The (110) surface of MoNi4 (I4/m) (4.1 Å film) was studied in DFT-LDA, where its E_vac − E_F equals 4.6 eV. The (11-20) surface of GaAlNP (R3m) (slab thickness = 5.2 Å) was studied in PBE+D4, where its E_vac − E_F equals 4.5 eV. Within r²SCAN, the (100) surface of CoFe (Cmmm) (slab thickness = 8.3 Å) is found to have an E_vac − E_F of 3.8 eV. The (010) surface of NaO2 (Pnnm) (5.6 Å film) was studied in r²SCAN, where its E_vac − E_F equals 5.1 eV.